Mn2Cr3O8 (P63mc); PBE+U; largest spin moment on one atom: 4.470 μB
CuAu-I ordered InGaAs2 (P-4m2), +2% uniaxial strain along [110]; PBEsol; mean transverse strain: -0.664 %